Relaxed structures from a DFT study of these cases:
- an O vacancy with added H near the interface of Al2O3 on As-terminated GaAs(001)
- an O vacancy near the interface of Al2O3 on As-terminated GaAs(001)

They can include metastable forms and reference structures, such as a clean host or a free molecule. Learned potentials proposed many of the starting structures, and made any amorphous part.

A periodic cell (Al56As56Ga48H5O77, net moment 1 μB), relaxed in r2SCAN:
242
Lattice="11.3358 0 0 0 11.3358 0 -0.0883 -0.3394 31.3893" pbc="T T T"
As 9.635 3.463 0.04
As 3.656 3.536 0.244
As 1.153 6.546 0.26
As 7.541 7.291 0.298
As 0.89 0.397 0.368
H 0.085 5.486 0.481
As 10.336 10.019 0.547
As 4.862 10.14 0.739
As 6.572 0.579 0.916
Ga 8.588 5.274 1.388
Ga 11.181 2.509 1.606
Ga 5.394 2.677 1.739
Ga 2.723 5.27 1.682
Ga 0.052 8.071 1.804
Ga 5.914 8.169 1.873
Ga 2.768 11.017 1.881
Ga 8.592 10.936 2.074
As 7.091 3.964 2.999
As 4.256 6.732 3.047
As 1.336 3.845 3.142
As 9.859 6.673 3.112
As 1.459 9.481 3.249
As 4.142 1.165 3.276
As 9.957 1.158 3.288
As 7.163 9.531 3.446
Ga 5.673 5.322 4.492
Ga 11.294 5.291 4.549
Ga 8.434 2.568 4.572
Ga 2.89 8.068 4.613
Ga 0.023 10.97 4.628
Ga 2.733 2.544 4.675
Ga 8.572 8.039 4.709
Ga 5.627 11.036 4.655
As 7.076 1.113 6.023
As 4.252 3.945 5.994
As 9.882 3.92 6.026
As 1.42 6.676 5.996
As 7.055 6.675 6.041
As 4.24 9.556 6.033
As 1.399 1.052 6.074
As 9.963 9.542 6.051
Ga 5.649 2.519 7.427
Ga 11.296 2.475 7.443
Ga 0.046 8.12 7.434
Ga 5.673 8.148 7.438
Ga 8.506 10.986 7.421
Ga 2.84 5.314 7.452
Ga 8.484 5.301 7.473
Ga 2.833 10.972 7.472
As 9.931 6.732 8.848
As 7.097 9.564 8.848
As 4.265 1.079 8.853
As 9.905 1.054 8.873
As 1.411 3.88 8.852
As 7.069 3.889 8.881
As 4.252 6.746 8.868
As 1.425 9.534 8.874
Ga 2.838 2.478 10.28
Ga 8.488 2.473 10.29
Ga -0.005 5.302 10.265
Ga 5.679 5.34 10.281
Ga 2.841 8.145 10.305
Ga 8.52 8.144 10.269
Ga -0.012 10.94 10.272
Ga 5.697 11.005 10.265
As 1.419 1.021 11.658
As 7.121 1.044 11.727
As 4.268 3.926 11.684
As 9.875 3.933 11.69
As 1.421 6.692 11.699
As 7.123 6.729 11.712
As 9.9 9.542 11.724
As 4.272 9.596 11.672
Ga 11.277 2.433 12.991
Ga 5.726 2.537 13.076
Ga 2.856 5.312 13.143
Ga -0.033 8.07 13.098
Ga 5.717 8.204 13.058
Ga 2.861 10.991 13.117
Ga 8.49 5.318 13.219
Ga 8.522 10.963 13.199
As 1.409 3.751 14.394
As 1.416 9.479 14.445
As 9.983 1.077 14.53
As 4.293 1.169 14.457
As 4.353 6.796 14.496
As 7.081 3.868 14.645
As 7.055 9.535 14.605
As 9.938 6.721 14.668
Ga -0.004 5.037 15.873
Ga 2.886 8.177 15.897
Ga 0.149 10.965 15.89
Ga 5.689 11.134 15.903
Ga 2.846 2.489 15.958
Ga 5.573 5.282 16.013
Ga 8.55 2.415 16.059
Ga 8.556 8.25 16.123
As 1.998 6.064 16.993
As 3.721 10.202 17.149
As 9.609 10.157 17.146
As 1.871 0.637 17.36
As 3.762 4.324 17.413
As 7.043 1.044 17.536
As 10.239 3.512 17.496
As 7.077 6.675 17.531
H 5.96 2.146 17.682
Al 9.094 5.483 18.094
H 1.53 6.316 18.407
Al 9.971 9.857 19.438
Al 4.118 10.245 19.541
O 9.634 6.091 19.649
O 10.879 8.327 19.927
Al 6.972 6.348 20.026
O 5.223 0.29 20.096
O 8.311 10.155 20.092
O 2.232 7.542 20.218
O 2.458 10.422 20.181
Al 7.187 0.18 20.296
O 2.637 2.014 20.315
Al 1.375 0.622 20.446
O 5.181 6.296 20.403
Al 1.17 9.086 20.389
O -0.028 10.685 20.419
O 8.114 1.734 20.536
O 5.343 3.27 20.502
Al 4.35 1.798 20.628
O 0.163 2.023 20.598
O 0.302 4.715 20.629
O 7.712 4.757 20.574
Al 4.079 7.739 20.592
O 2.78 4.705 20.776
Al 1.552 5.983 20.812
O 7.829 7.65 20.838
Al 1.462 3.33 20.941
Al 9.82 4.82 20.927
Al 7.084 3.181 20.951
Al 9.645 7.473 20.964
H 5.325 8.99 21.084
Al 4.503 4.793 21.169
Al 9.88 1.708 21.258
Al 7.817 9.232 21.783
O 9.536 3.328 22
O 9.585 8.983 22.104
O 7.184 10.959 22.112
O 9.807 6.105 22.169
O 1.025 9.096 22.161
O 1.652 0.636 22.313
O 4.34 1.602 22.396
O 3.735 7.7 22.355
Al 10.905 10.204 22.378
O 10.055 0.468 22.478
O 1.319 6.422 22.531
O 6.893 2.844 22.705
O 4.79 4.845 22.84
O 1.433 3.478 22.882
Al 3.269 0.32 23.038
Al 2.095 7.982 22.991
Al 4.993 8.793 23.052
O 4 10.172 23.122
O 6.764 8.566 23.173
Al 8.496 3.06 23.44
Al 1.301 1.848 23.603
Al 5.442 2.293 23.585
Al 1.314 5.102 23.705
Al 7.533 0.164 23.765
Al 9.557 5.94 23.889
O 11.2 10.408 24.171
O 8.586 1.552 24.266
O 5.995 0.774 24.435
O 8.506 4.522 24.362
O 8.78 7.389 24.443
O 2.695 1.136 24.509
Al 10.025 0.445 24.594
O 11.254 1.86 24.638
Al 4.61 5.083 24.561
O 11.099 5.37 24.649
O 2.733 5.61 24.627
O 8.68 10.417 24.595
O 2.065 8.561 24.668
Al 6.758 7.654 24.772
O 4.969 8.185 24.786
O 4.907 3.299 24.879
O 6.314 5.931 25.045
Al 9.12 8.875 25.34
Al 0.776 9.595 25.393
Al 3.595 8.87 25.668
Al 7.518 4.9 25.844
O 4.137 10.506 26.038
Al 5.55 0.215 26.069
Al 2.782 0.561 26.211
O 7.564 8.503 26.243
O 10.73 8.766 26.265
Al -0.03 2.017 26.43
Al 2.734 5.983 26.404
O 10.255 0.564 26.524
O 4.171 5.01 26.471
Al 10.818 5.127 26.466
O 1.675 10.553 26.468
O 9.005 5.637 26.619
Al 4.733 3.35 26.674
O 4.452 1.473 26.819
O 1.712 1.985 26.805
O 6.564 3.792 26.918
O 3.197 7.659 26.915
O 6.954 -0.054 26.967
O 10.589 3.495 27.002
O 1.12 5.606 26.976
Al 7.697 8.413 27.972
Al 11.114 8.698 28.077
Al 10.319 0.329 28.287
O 3.767 3.142 28.401
Al 8.838 5.676 28.402
O 7.415 6.747 28.48
Al 1.741 2.393 28.559
O 1.049 7.637 28.646
O 9.401 8.6 28.592
Al 6.939 0.119 28.678
Al 4.442 1.394 28.738
O 11.216 1.782 28.714
Al 6.811 3.567 28.701
O 10.544 5.531 28.727
Al 2.965 7.721 28.71
O 0.147 10.338 28.705
O 8.469 4.039 28.876
Al 1.04 5.756 28.901
O 5.134 -0.236 29.024
O 2.652 0.894 29.033
O 6.241 1.923 28.968
O 2.916 5.902 29.018
O 8.796 0.016 29.129
Al 10.548 3.558 29.066
O 1.072 3.913 29.162
O 7.111 9.523 29.242
O 4.838 7.792 29.273
O 5.664 4.862 29.357
O 2.937 9.433 29.351
Al 1.74 10.749 29.514
Al 3.91 4.496 29.591
Al 6.103 6.57 29.721
Al 4.741 9.542 29.738
Al 8.814 9.714 29.946
H 6.866 0.407 30.85

A periodic cell (Al56As56Ga48H5O77, charge +1), relaxed in r2SCAN:
242
Lattice="11.3358 0 0 0 11.3358 0 -0.0883 -0.3394 31.3893" pbc="T T T"
As 9.63 3.469 0.039
As 3.648 3.523 0.262
As 1.127 6.529 0.262
As 7.548 7.306 0.298
As 0.874 0.395 0.378
H 0.063 5.471 0.504
As 10.327 10.014 0.544
As 4.863 10.146 0.742
As 6.573 0.582 0.92
Ga 8.586 5.279 1.396
Ga 11.171 2.514 1.616
Ga 2.713 5.267 1.69
Ga 5.394 2.673 1.757
Ga 0.046 8.066 1.81
Ga 5.911 8.172 1.876
Ga 2.765 11.014 1.888
Ga 8.587 10.934 2.08
As 7.091 3.964 3.007
As 4.253 6.729 3.05
As 9.856 6.671 3.123
As 1.33 3.842 3.152
As 4.14 1.159 3.287
As 9.954 1.154 3.294
As 1.455 9.476 3.252
As 7.16 9.528 3.454
Ga 5.67 5.319 4.501
Ga 8.433 2.564 4.582
Ga 11.291 5.286 4.562
Ga 2.888 8.064 4.619
Ga 0.022 10.965 4.636
Ga 2.731 2.539 4.686
Ga 8.568 8.035 4.72
Ga 5.625 11.029 4.666
As 7.076 1.106 6.034
As 4.252 3.938 6.005
As 9.881 3.913 6.039
As 1.42 6.67 6.007
As 4.239 9.548 6.045
As 1.399 1.045 6.086
As 7.054 6.668 6.053
As 9.962 9.536 6.061
Ga 5.649 2.511 7.438
Ga 0.046 8.113 7.444
Ga 8.507 10.978 7.432
Ga 11.296 2.467 7.456
Ga 2.84 5.307 7.462
Ga 8.484 5.293 7.484
Ga 5.672 8.14 7.45
Ga 2.833 10.964 7.483
As 9.907 1.044 8.889
As 4.268 1.068 8.869
As 1.413 3.871 8.868
As 7.071 3.878 8.896
As 4.255 6.734 8.883
As 9.933 6.723 8.863
As 1.426 9.524 8.888
As 7.099 9.554 8.864
Ga 2.841 2.466 10.293
Ga 8.491 2.462 10.303
Ga -0.002 5.293 10.278
Ga 5.682 5.327 10.293
Ga 2.844 8.134 10.315
Ga 8.521 8.132 10.284
Ga -0.009 10.928 10.285
Ga 5.7 10.994 10.278
As 1.423 1.008 11.676
As 7.125 1.032 11.747
As 4.275 3.911 11.704
As 9.881 3.919 11.708
As 1.429 6.681 11.718
As 7.126 6.713 11.732
As 9.904 9.53 11.743
As 4.275 9.582 11.69
Ga 11.283 2.42 13.006
Ga 5.731 2.522 13.096
Ga -0.025 8.06 13.11
Ga 5.717 8.186 13.071
Ga 2.867 10.979 13.131
Ga 2.864 5.296 13.157
Ga 8.495 5.299 13.234
Ga 8.527 10.952 13.215
As 1.423 3.73 14.416
As 4.299 1.152 14.485
As 4.361 6.775 14.525
As 1.422 9.47 14.47
As 9.992 1.066 14.555
As 7.057 9.516 14.619
As 7.09 3.846 14.674
As 9.951 6.702 14.681
Ga 0.008 5.016 15.885
Ga 2.882 8.151 15.91
Ga 0.152 10.951 15.914
Ga 5.688 11.104 15.921
Ga 2.864 2.477 15.984
Ga 5.586 5.259 16.037
Ga 8.563 2.399 16.087
Ga 8.568 8.23 16.115
As 2.007 6.037 17.028
As 9.604 10.14 17.148
As 3.723 10.167 17.175
As 1.887 0.62 17.401
As 3.775 4.307 17.45
As 10.266 3.488 17.526
As 7.12 6.655 17.547
As 7.046 1.006 17.564
H 5.96 2.103 17.73
Al 9.167 5.493 18.078
H 1.509 6.26 18.444
Al 9.972 9.839 19.424
Al 4.095 10.289 19.538
O 9.688 6.097 19.659
Al 7.132 6.347 20.024
O 10.888 8.333 19.96
O 5.193 0.303 20.097
H 4.639 8.747 20.102
O 8.337 10.141 20.118
O 2.17 7.646 20.196
O 2.467 10.46 20.186
Al 7.195 0.161 20.256
O 2.613 2.177 20.311
Al 1.373 0.624 20.361
Al 1.16 9.151 20.395
O -0.022 10.687 20.397
O 8.147 1.7 20.509
O 0.095 1.966 20.533
O 5.409 3.258 20.45
Al 4.336 1.836 20.596
O 0.393 4.694 20.604
O 7.832 4.716 20.569
O 5.437 6.257 20.57
Al 3.891 7.209 20.663
O 3.117 5.392 20.751
Al 1.497 6.064 20.772
Al 7.153 3.147 20.906
Al 9.808 4.804 20.919
O 7.9 7.67 20.871
Al 1.28 3.206 20.999
Al 9.694 7.483 21.012
Al 4.685 4.753 21.201
Al 9.847 1.662 21.254
Al 7.864 9.246 21.826
O 9.599 3.302 21.998
O 7.176 10.953 22.094
O 9.841 6.081 22.179
O 9.62 8.979 22.167
O 1.047 9.145 22.169
O 1.672 0.712 22.255
O 4.327 1.675 22.357
O 3.769 7.68 22.38
Al 10.922 10.214 22.405
O 10.062 0.456 22.485
O 1.278 6.457 22.51
O 6.952 2.851 22.653
O 1.423 3.5 22.849
O 4.816 4.479 22.893
O 4.026 10.208 22.898
Al 3.303 0.368 22.996
Al 2.091 7.995 22.973
O 6.655 8.551 23.111
Al 4.905 8.802 23.197
Al 8.527 3.078 23.433
Al 5.39 2.535 23.495
Al 1.306 1.847 23.608
Al 7.497 0.235 23.739
Al 1.282 5.141 23.7
Al 9.536 5.962 23.907
O 11.221 10.439 24.192
O 8.603 1.574 24.26
O 8.476 4.545 24.343
O 5.979 0.905 24.371
O 8.721 7.418 24.413
O 2.688 1.117 24.489
Al 10.015 0.453 24.593
O 11.255 1.88 24.629
Al 4.58 5.04 24.611
O 2.745 5.607 24.587
O 2.054 8.529 24.646
O 8.646 10.435 24.558
O 11.086 5.404 24.661
Al 6.708 7.679 24.779
O 4.91 8.253 24.882
O 4.894 3.291 24.974
O 6.262 5.94 25
Al 9.085 8.899 25.33
Al 0.768 9.561 25.384
Al 7.482 4.917 25.834
Al 3.484 8.996 25.779
O 4.221 10.593 25.937
Al 5.592 0.348 26.017
Al 2.832 0.555 26.197
O 7.538 8.523 26.237
O 10.71 8.771 26.253
Al -0.038 2.021 26.429
Al 2.727 6.034 26.384
O 1.874 10.375 26.415
O 10.28 0.542 26.506
O 4.145 5.045 26.489
Al 10.808 5.155 26.509
O 8.97 5.655 26.592
Al 4.711 3.383 26.746
O 1.701 1.91 26.807
O 6.975 0.043 26.939
O 4.442 1.505 26.852
O 6.547 3.842 26.949
O 3.167 7.69 26.947
O 10.579 3.501 26.975
O 1.135 5.619 26.96
Al 7.682 8.42 27.969
Al 11.103 8.696 28.085
Al 10.314 0.323 28.279
O 3.736 3.162 28.424
Al 8.817 5.689 28.379
O 7.395 6.754 28.471
Al 1.732 2.388 28.561
O 10.54 5.553 28.632
O 9.387 8.611 28.584
Al 6.932 0.143 28.658
O 11.196 1.788 28.689
Al 6.811 3.585 28.728
O 1.035 7.639 28.661
Al 2.957 7.723 28.747
O 0.175 10.349 28.657
Al 4.431 1.402 28.762
O 8.477 4.051 28.871
Al 1.04 5.759 28.904
O 5.132 -0.229 29.009
O 6.227 1.944 28.981
O 8.792 0.017 29.119
O 2.644 0.898 29.055
Al 10.524 3.553 29.056
O 1.046 3.914 29.139
O 2.906 5.91 29.06
O 7.094 9.539 29.222
O 4.833 7.799 29.283
O 5.654 4.869 29.382
O 2.937 9.44 29.367
Al 1.738 10.75 29.545
Al 3.899 4.505 29.634
Al 6.097 6.58 29.735
Al 4.75 9.553 29.743
Al 8.79 9.72 29.952
H 6.866 0.407 30.852

A periodic cell (Al56As56Ga48H5O77, charge +1), relaxed in r2SCAN:
242
Lattice="11.3358 0 0 0 11.3358 0 -0.0883 -0.3394 31.3893" pbc="T T T"
As 9.626 3.459 0.04
As 3.655 3.514 0.252
As 1.139 6.524 0.266
As 7.552 7.302 0.288
As 0.886 0.396 0.379
H 0.075 5.469 0.516
As 10.346 10.009 0.555
As 4.869 10.145 0.741
As 6.582 0.578 0.918
Ga 8.598 5.282 1.389
Ga 11.182 2.516 1.608
Ga 5.406 2.675 1.744
Ga 2.731 5.264 1.681
Ga 0.064 8.068 1.811
Ga 5.924 8.176 1.872
Ga 2.778 11.019 1.886
Ga 8.603 10.934 2.077
As 7.102 3.969 2.996
As 4.267 6.732 3.04
As 1.344 3.845 3.143
As 9.869 6.675 3.116
As 1.472 9.481 3.249
As 4.154 1.166 3.28
As 9.967 1.16 3.287
As 7.173 9.533 3.448
Ga 5.685 5.326 4.489
Ga 8.447 2.573 4.569
Ga 11.307 5.293 4.55
Ga 2.907 8.07 4.609
Ga 0.037 10.973 4.626
Ga 2.746 2.547 4.676
Ga 8.585 8.043 4.71
Ga 5.639 11.039 4.656
As 7.091 1.117 6.022
As 9.897 3.923 6.025
As 4.267 3.95 5.993
As 1.436 6.681 5.994
As 7.069 6.678 6.039
As 9.977 9.546 6.05
As 4.255 9.558 6.033
As 1.413 1.055 6.073
Ga 5.667 2.526 7.423
Ga 11.313 2.48 7.44
Ga 2.857 5.322 7.448
Ga 0.065 8.127 7.43
Ga 5.691 8.153 7.434
Ga 8.524 10.993 7.416
Ga 8.502 5.306 7.467
Ga 2.85 10.978 7.467
As 4.283 1.086 8.85
As 1.43 3.886 8.849
As 9.951 6.738 8.844
As 7.116 9.57 8.845
As 9.924 1.059 8.872
As 7.091 3.894 8.879
As 4.272 6.753 8.866
As 1.443 9.541 8.872
Ga 2.859 2.487 10.273
Ga 8.511 2.479 10.285
Ga 0.016 5.309 10.256
Ga 5.704 5.348 10.27
Ga 2.866 8.158 10.297
Ga 8.542 8.152 10.26
Ga 0.009 10.948 10.268
Ga 5.716 11.013 10.254
As 1.442 1.03 11.656
As 7.142 1.048 11.721
As 4.298 3.935 11.677
As 9.903 3.937 11.691
As 1.446 6.702 11.689
As 7.145 6.738 11.707
As 9.921 9.549 11.722
As 4.293 9.611 11.672
Ga -0.031 2.437 12.99
Ga 5.746 8.22 13.045
Ga 5.748 2.538 13.065
Ga 2.892 5.332 13.122
Ga 0.004 8.088 13.083
Ga 2.886 11.009 13.116
Ga 8.513 5.323 13.203
Ga 8.54 10.97 13.19
As 1.462 3.761 14.379
As 1.439 9.499 14.443
As 10.003 1.078 14.529
As 4.322 1.185 14.467
As 4.368 6.83 14.488
As 7.115 3.862 14.636
As 9.966 6.732 14.65
As 7.066 9.555 14.608
Ga 0.049 5.053 15.832
Ga 5.575 5.271 15.947
Ga 2.928 8.241 15.902
Ga 0.176 10.982 15.888
Ga 5.694 11.143 15.928
Ga 2.855 2.481 15.965
Ga 8.582 2.411 16.062
Ga 8.598 8.278 16.082
As 2.024 6.111 16.977
As 9.649 10.147 17.161
As 3.735 10.239 17.202
As 1.882 0.651 17.375
As 3.786 4.38 17.404
As 10.354 3.471 17.467
As 7.149 6.621 17.471
As 7.072 1.048 17.558
H 6.001 2.158 17.713
Al 9.238 5.465 17.917
H 1.527 6.305 18.393
H 4.753 5.91 19.232
Al 9.932 9.833 19.452
O 9.44 6.069 19.625
Al 4.128 10.191 19.617
Al 7.559 6.309 19.87
O 10.83 8.29 19.987
O 5.218 0.298 20.126
O 8.291 10.143 20.134
O 4.871 6.197 20.173
O 2.146 7.536 20.221
O 2.407 10.426 20.161
Al 7.161 0.177 20.301
O 2.596 2.005 20.334
Al 1.341 0.614 20.423
Al 1.126 9.101 20.402
O 11.267 10.663 20.436
O 5.294 3.267 20.536
Al 3.954 7.804 20.534
O 8.081 1.73 20.573
Al 4.31 1.777 20.643
O 0.111 2.008 20.583
O 0.212 4.719 20.605
O 7.748 4.696 20.66
O 2.683 4.659 20.789
Al 1.481 5.965 20.805
Al 1.384 3.309 20.949
O 7.874 7.666 20.915
Al 7.033 3.155 20.997
Al 9.752 4.789 20.96
Al 9.685 7.545 21.144
Al 4.393 4.732 21.205
Al 9.844 1.701 21.286
Al 7.816 9.259 21.838
O 9.534 3.308 22.056
O 7.159 10.956 22.138
O 9.799 6.093 22.198
O 9.583 9.024 22.209
O 1.008 9.087 22.176
O 1.589 0.624 22.316
O 3.756 7.716 22.322
O 4.293 1.614 22.418
Al 10.928 10.248 22.415
O 10.035 0.475 22.507
O 1.294 6.4 22.526
O 6.857 2.827 22.744
O 4.77 4.976 22.825
O 1.367 3.465 22.891
Al 3.214 0.321 23.03
Al 2.083 7.949 22.974
O 3.993 10.195 23.034
O 6.649 8.561 23.146
Al 4.892 8.783 23.211
Al 8.471 3.046 23.477
Al 1.246 1.833 23.625
Al 5.416 2.248 23.62
Al 1.267 5.092 23.727
Al 7.525 0.162 23.79
Al 9.514 5.928 23.934
O 11.213 10.435 24.205
O 8.566 1.542 24.307
O 8.457 4.52 24.375
O 8.716 7.396 24.429
O 5.989 0.761 24.46
O 2.647 1.102 24.517
Al 10.007 0.439 24.647
Al 4.577 5.1 24.565
O 2.697 5.602 24.628
O 2.041 8.507 24.646
O 8.665 10.401 24.609
O 11.22 1.861 24.681
O 11.063 5.378 24.678
Al 6.704 7.66 24.799
O 4.861 3.312 24.857
O 4.892 8.203 24.886
O 6.274 5.94 25.057
Al 9.087 8.859 25.361
Al 0.755 9.536 25.385
Al 3.471 8.939 25.777
Al 7.476 4.905 25.861
O 4.189 10.531 26.031
Al 5.581 0.238 26.114
Al 2.799 0.524 26.217
O 7.528 8.506 26.254
O 10.707 8.739 26.267
Al 2.709 5.99 26.409
O 1.822 10.367 26.432
Al -0.053 1.995 26.48
O 4.146 5.016 26.468
Al 10.794 5.129 26.515
O 10.256 0.519 26.55
O 8.97 5.64 26.617
Al 4.702 3.356 26.673
O 4.452 1.488 26.825
O 1.693 1.896 26.828
O 6.528 3.785 26.92
O 6.993 -0.023 26.997
O 10.564 3.483 27.014
O 1.11 5.592 26.989
O 3.147 7.654 26.956
Al 7.671 8.412 27.986
Al 11.099 8.681 28.098
Al 10.305 0.299 28.322
O 3.73 3.138 28.404
Al 8.81 5.674 28.407
O 7.388 6.742 28.477
Al 1.741 2.375 28.575
O 9.379 8.598 28.597
Al 6.936 0.121 28.713
O 11.196 1.767 28.705
Al 6.786 3.565 28.71
O 10.526 5.527 28.687
O 1.025 7.62 28.678
O 0.168 10.327 28.685
Al 4.431 1.393 28.757
Al 2.945 7.705 28.752
O 8.444 4.038 28.875
Al 1.026 5.741 28.921
O 5.124 -0.243 29.01
O 6.221 1.924 28.989
O 2.898 5.888 29.048
O 2.649 0.878 29.053
Al 10.528 3.54 29.069
O 8.789 -0.009 29.172
O 1.049 3.894 29.161
O 4.822 7.78 29.287
O 7.082 9.514 29.258
O 5.643 4.856 29.364
O 2.933 9.421 29.374
Al 1.739 10.734 29.549
Al 3.892 4.483 29.61
Al 6.087 6.561 29.732
Al 4.746 9.534 29.743
Al 8.783 9.68 29.986
H 6.869 0.411 30.849

A periodic cell (Al56As56Ga48H5O77, charge -1), relaxed in r2SCAN:
242
Lattice="11.3358 0 0 0 11.3358 0 -0.0883 -0.3394 31.3893" pbc="T T T"
As 9.645 3.467 0.06
As 3.659 3.553 0.254
As 1.17 6.562 0.27
As 7.535 7.287 0.313
As 0.896 0.404 0.379
H 0.102 5.502 0.489
As 10.344 10.029 0.564
As 4.866 10.146 0.743
As 6.575 0.589 0.918
Ga 8.592 5.281 1.395
Ga 11.19 2.522 1.622
Ga 5.397 2.689 1.737
Ga 2.733 5.286 1.69
Ga 0.061 8.081 1.811
Ga 5.916 8.179 1.88
Ga 2.773 11.026 1.886
Ga 8.594 10.951 2.077
As 7.091 3.978 3.001
As 1.342 3.864 3.148
As 9.861 6.689 3.114
As 4.257 6.751 3.056
As 4.144 1.181 3.275
As 9.958 1.172 3.294
As 1.462 9.496 3.255
As 7.164 9.548 3.448
Ga 5.675 5.34 4.493
Ga 11.296 5.311 4.55
Ga 8.434 2.587 4.571
Ga 2.892 8.088 4.617
Ga 0.024 10.987 4.63
Ga 2.737 2.562 4.675
Ga 8.575 8.058 4.709
Ga 5.627 11.056 4.652
As 7.072 1.138 6.017
As 9.878 3.945 6.02
As 4.25 3.969 5.99
As 1.417 6.701 5.993
As 7.053 6.699 6.036
As 4.237 9.583 6.029
As 9.959 9.565 6.049
As 1.397 1.076 6.069
Ga 5.646 2.547 7.423
Ga 11.293 2.503 7.436
Ga 2.836 5.342 7.447
Ga 0.044 8.146 7.432
Ga 5.67 8.177 7.43
Ga 8.501 11.015 7.414
Ga 8.482 5.327 7.468
Ga 2.83 11.001 7.468
As 4.257 1.113 8.843
As 1.403 3.913 8.839
As 9.925 6.763 8.838
As 7.088 9.599 8.835
As 9.897 1.087 8.859
As 7.062 3.922 8.87
As 4.244 6.782 8.853
As 1.417 9.568 8.863
Ga 2.83 2.517 10.27
Ga 8.481 2.507 10.28
Ga -0.011 5.336 10.257
Ga 5.673 5.381 10.265
Ga 2.835 8.183 10.296
Ga 8.512 8.181 10.254
Ga -0.023 10.975 10.26
Ga 5.686 11.04 10.256
As 1.404 1.062 11.633
As 7.11 1.081 11.707
As 4.256 3.977 11.659
As 9.862 3.974 11.674
As 1.411 6.735 11.681
As 7.111 6.776 11.689
As 4.259 9.637 11.659
As 9.886 9.581 11.704
Ga 11.263 2.471 12.974
Ga 5.714 2.588 13.046
Ga 5.71 8.25 13.047
Ga 2.853 5.367 13.129
Ga 11.289 8.113 13.083
Ga 2.839 11.037 13.101
Ga 8.478 5.371 13.201
Ga 8.504 10.997 13.187
As 4.272 1.228 14.406
As 1.393 3.807 14.354
As 1.39 9.527 14.42
As 9.961 1.114 14.502
As 4.342 6.856 14.481
As 7.066 3.924 14.606
As 9.918 6.776 14.649
As 7.034 9.584 14.597
Ga -0.013 5.092 15.842
Ga 5.652 -0.132 15.873
Ga 2.824 2.542 15.912
Ga 2.891 8.272 15.884
Ga 0.123 11.013 15.877
Ga 8.519 2.457 16.02
Ga 5.568 5.333 15.995
Ga 8.54 8.305 16.129
As 1.989 6.134 16.942
As 3.689 10.305 17.124
As 9.59 10.208 17.159
As 1.847 0.707 17.305
As 10.246 3.531 17.437
As 3.74 4.376 17.37
As 7.002 1.13 17.486
As 7.092 6.686 17.521
H 5.923 2.243 17.572
Al 9.096 5.477 18.094
H 1.524 6.38 18.352
Al 9.876 9.86 19.47
Al 4.074 10.111 19.531
O 9.636 6.062 19.652
O 10.799 8.333 19.907
Al 6.938 6.304 20.019
O 5.205 0.242 20.108
O 8.196 10.112 20.079
O 2.349 10.406 20.088
O 2.139 7.491 20.193
O 2.622 1.972 20.318
Al 7.112 0.132 20.402
O 5.157 6.254 20.37
Al 1.109 9.048 20.355
Al 1.342 0.583 20.46
O 8.086 1.682 20.547
O 5.322 3.233 20.517
O 7.702 4.71 20.544
Al 4.048 7.752 20.46
O 11.21 10.693 20.452
Al 4.336 1.748 20.629
O 0.149 1.994 20.616
O 0.294 4.674 20.639
O 2.77 4.666 20.774
Al 1.539 5.942 20.825
Al 7.069 3.142 20.95
Al 1.461 3.292 20.938
Al 9.813 4.793 20.925
O 7.801 7.559 20.877
Al 9.604 7.461 20.98
Al 4.492 4.778 21.173
Al 9.862 1.663 21.268
H 5.797 9.044 21.389
Al 7.657 9.162 21.792
O 9.52 3.296 21.993
O 9.502 8.976 22.087
O 0.986 9.061 22.132
O 9.821 6.077 22.168
O 7.206 10.975 22.183
O 1.673 0.589 22.317
O 3.771 7.737 22.257
O 4.348 1.555 22.406
Al 10.846 10.161 22.37
O 10.05 0.46 22.526
O 1.363 6.395 22.544
O 6.886 2.828 22.715
O 4.792 4.858 22.844
O 1.456 3.44 22.879
Al 2.135 7.988 22.927
Al 3.288 0.265 23.049
Al 5.081 8.777 22.995
O 4.018 10.119 23.206
Al 8.494 3.031 23.442
O 6.854 8.575 23.364
Al 1.325 1.809 23.592
Al 5.447 2.25 23.596
Al 1.35 5.066 23.699
Al 7.554 0.135 23.826
Al 9.595 5.902 23.886
O 11.202 10.37 24.161
O 8.595 1.545 24.307
O 8.534 4.489 24.371
O 6.006 0.754 24.47
O 2.71 1.1 24.516
O 8.881 7.334 24.502
Al 10.045 0.425 24.587
O -0.053 1.835 24.636
Al 4.624 5.067 24.567
O 11.131 5.301 24.64
O 2.75 5.553 24.648
O 2.064 8.522 24.63
O 8.71 10.414 24.663
O 4.936 8.084 24.761
O 4.908 3.277 24.878
Al 6.721 7.62 24.858
O 6.338 5.885 25.087
Al 9.132 8.842 25.344
Al 0.784 9.551 25.369
Al 3.594 8.837 25.617
Al 7.554 4.856 25.854
Al 5.557 0.175 26.087
O 4.153 10.456 26.06
Al 2.793 0.513 26.209
O 7.58 8.459 26.279
O 10.748 8.751 26.279
Al 0.001 1.998 26.413
Al 10.841 5.083 26.44
Al 2.745 5.957 26.409
O 10.288 0.562 26.546
O 4.186 4.985 26.498
O 1.684 10.507 26.45
O 9.039 5.579 26.648
Al 4.747 3.321 26.672
O 4.461 1.439 26.828
O 1.729 1.937 26.828
O 6.581 3.75 26.923
O 3.192 7.643 26.902
O 6.964 -0.087 26.982
O 10.636 3.465 27.028
O 1.121 5.591 26.987
Al 7.733 8.387 28.003
Al 11.139 8.695 28.071
Al 10.346 0.33 28.301
O 3.786 3.113 28.41
Al 8.866 5.632 28.426
O 7.454 6.719 28.512
Al 1.753 2.364 28.578
O 9.434 8.591 28.614
Al 6.957 0.095 28.689
Al 4.457 1.366 28.738
Al 6.821 3.539 28.704
O 1.06 7.622 28.652
Al 2.972 7.709 28.694
O 0.17 10.331 28.72
O 11.243 1.767 28.78
O 10.559 5.495 28.801
O 8.477 4.001 28.895
Al 1.051 5.742 28.903
O 5.15 -0.263 29.033
O 6.252 1.896 28.982
O 2.927 5.893 29.017
O 8.818 0.013 29.139
O 2.673 0.874 29.064
Al 10.587 3.54 29.097
O 1.112 3.898 29.18
O 4.857 7.777 29.268
O 7.145 9.508 29.264
O 5.676 4.843 29.36
O 2.945 9.412 29.363
Al 1.754 10.733 29.534
Al 3.919 4.482 29.579
Al 6.117 6.549 29.726
Al 4.747 9.521 29.743
Al 8.847 9.715 29.951
H 6.87 0.418 30.854
